Within GGA-PBEsol, NbMo2Al8 in C2/m, monoclinic is found to have a Debye temperature (elastic) of 586.8 K.
Nb(Ti) (next to 1 Rh, 1 Ta and 9 Ti) in Ti8Ta2Rh in P-1, triclinic (substitution level 1/24) was studied in r²SCAN, where its D(E) averaged from about 0.4 eV below to about 0.4 eV above E_F equals 1.228 states/eV per atom.
Within SCAN+rVV10, neutral Zr(Sc) (site 3 of 4) in Sc9ZrAl2 in P4/mmm, tetragonal (supercell of 24 atoms) is found to have a D(E) averaged from about 0.4 eV below to about 0.4 eV above E_F of 1.220 states/eV per atom.
Within GGA-PBEsol, La2Pt2GaGe5 in Amm2 is found to have a D(E) averaged from about 0.4 eV below to about 0.4 eV above E_F of 0.323 states/eV per atom and a ΔE_mix vs. I4mm LaPtGa3 and I4mm LaPtGe3 of -8.446 meV/atom.